r2SCAN run on Si3≡Si• dangling bond near the Al2O3/Si(001) interface, 0.9 Å into the Si from interface 1, the upper (001) face of Si against Al2O3, total charge 0, reaction: Si• + HF → Si-F + H (remark: one path at one site in one model; the released atom ends up bonded, not free; more than one step, with one saddle converged; not checked against measurements) finished: apparent reaction barrier measured from the isolated neutral dangling bond and gaseous HF = 0.12 eV
HISS run on threefold-coordinated Si atom (O_3≡Si•) near the interface of SiO2 on polar 4H-SiC faces, 4.6 Å into the amorphous SiO2 from interface 1, the Si face, (0001), of 4H-SiC against SiO2, total charge 0, reaction: Si• + HF → Si-F + H (remark: one path at one site in one model; the released atom ends up bonded, not free; an end point may not be fully relaxed; more than one step, with one saddle converged; not checked against measurements) finished: apparent reaction barrier measured from the isolated neutral dangling bond and gaseous HF = 0.91 eV